Calculations on the (001) Ba7Ir6O19 surface in C2/m with RPBE yield an adsorption energy of O by RPBE of 2.47 eV. Calculations on BaBS3 in P1 with G₀W₀@r²SCAN (with r²SCAN's spin-orbit coupling added) yield a theoretical least direct gap by G0W0 with spin-orbit coupling of 3.36 eV and a theoretical excess of the least direct gap over the band gap by G0W0 with spin-orbit coupling of 0.02 eV.